Calculated properties

Formula	Symmetry	Case	Functional	Remark	Result
tetragonal NiAgCu₂(100) surface	I4/mmm, tetragonal	7.5 Å film	r2SCAN meta-GGA	-	WF 4.53 eV
M-type GdTaO4	C2/c	Nb substituting for Ta, 1 in 4	DFT (PBEsol)	-	total magnetic moment per cell 28 μ_B; maximum site-projected spin moment 6.872 μ_B
rhombohedral In₂Ga₂BAs₅	R3m, rhombohedral	silicon dopant on an arsenic site (SiAs) (next to 1 Ga and 3 In), 20% Si	SCAN	-	DOS near E_F (about ±0.4 eV) 0.151 states/eV per atom
tetragonal SrBa₂NSb	P4/mmm, tetragonal	-	DFT (PBEsol)	-	calculated E_gap 0.00 eV
trigonal HfMo₃Se₂Te₆	P3m1, trigonal	bromine dopant on a tellurium site (BrTe) (site 6 of 6), 1 in 24	r2SCAN+rVV10	-	unit cell dimension a 3.558 Å; length of lattice vector c 27.76 Å; mean distance between the dopant and its 3 nearest neighbours 2.752 Å; relative change in volume per atom -0.402 %
orthorhombic Ru₃Ga₂Al(100) surface	Cmmm, orthorhombic	4.2 Å film	r2SCAN+SOC	-	WF 4.65 eV
tetragonal Hf₄CuZn₃	P4/mmm, tetragonal	neutral antisite hafnium on the zinc sublattice (HfZn) (site 2 of 2), 32-atom cell	r2SCAN+SOC	-	DOS near E_F (about ±0.4 eV) 0.785 states/eV per atom
monoclinic Hg₃CdTe₄	Pc, monoclinic	-	PET-MAD-S 1.6+D3(BJ) (machine-learned potential)	-	mean atomic volume 34.8 Å3/atom
orthorhombic Au₂Ag(100) surface	Cmcm, orthorhombic	8.2 Å film	PET-OMAD-S (machine-learned potential)	-	surface energy 1.19 J/m2
double perovskite Ca₂FeOsO₆(010) surface	-	5.5 Å film	HSE06 hybrid DFT	doubtful	maximum site-projected spin moment 3.987 μ_B
rhombohedral Zn₃Al₅	R3̄m, rhombohedral	-	DFT (PBEsol)	-	mean atomic volume 15.5 Å3/atom
orthorhombic SrCu₂O₃	Cmmm, orthorhombic	carbon dopant on an oxygen site (CO) (6-fold site), 8.33% C	HSE06 hybrid DFT	-	DOS near E_F (about ±0.4 eV) 0.242 states/eV per atom